{"compound": "tetragonal BFe2SiY", "space_group": "I4mm", "system": "neutral B-site vacancy (V(B)), pure-element reservoirs, 25-atom supercell", "method": "DFT-PBEsol", "remark": "doubtful: it relaxed to a cell whose proportions differ from the given one's by over 8%", "energy of formation [eV]": 3.0}
{"compound": "tetragonal Br5Cs3Fe", "space_group": "I4/mcm", "system": "Cl on the Br site (Cl(Br)) (next to 1 Fe), 1 out of 20", "method": "DFT-r2SCAN", "theoretical energy of the lowest unoccupied state relative to the highest occupied state [eV]": 0.693}
{"compound": "orthorhombic Ag2Au3Cu3In6Sn2", "space_group": "Fmm2", "method": "PET-MAD-S 1.6 (machine-learned potential)", "frequency of the highest optical mode at Γ in the computed cell [1/cm]": 176.8, "enthalpy of mixing ΔH_mix from the Pmm2 end members Au3AgIn3Sn and Cu3AgIn3Sn [meV atom⁻¹]": 16.8}
{"compound": "Zr10Mo10B2C13", "space_group": "P1", "system": "far pair", "method": "DFT (LDA)", "remark": "doubtful: it includes the strain energy of another functional's geometry", "binding energy Eb of the defect pair (negative for attraction) [eV]": 0.320}
{"compound": "monoclinic SSc2Te5", "space_group": "Cm", "method": "r2SCAN+D3(BJ)", "E_f [eV/atom]": -0.9}
{"compound": "(010)-oriented orthorhombic AgCs2S4V surface", "space_group": "Fddd", "system": "7.0 Å thick film", "method": "DFT-HSE06", "surface energy γ [J/m^2]": 0.2}
{"compound": "orthorhombic Au3Sc", "space_group": "Pmmn", "method": "WC", "remark": "without LO-TO splitting", "highest Γ-point phonon frequency [1/cm]": 218}
{"compound": "hexagonal BMg2N3Zn", "space_group": "P63/mmc", "method": "DFT-PBEsol", "remark": "doubtful", "direction-averaged optical dielectric constant": 4.926, "static refractive index n(0) averaged over directions": 2.220}